Simulation summary

Formula	Space group	Theory	Onset of direct absorption at 1 per μm [eV]	Theoretical onset above band gap [eV]	Onset of direct absorption at 10 per μm [eV]	Direct absorption at 589 nm [per μm]	Efficiency of an ideal solar cell 0.5 μm thick by direct absorption [%]
tetragonal K3SiF7	P4/mbm	r²SCAN shifted to the HSE06 gap	8.50	0.07	10.65	0.00	0.0
C22H18N4O2S2	P-1	r²SCAN+rVV10 shifted to the HSE06 gap	2.84	0.07	3.78	0.00	6.3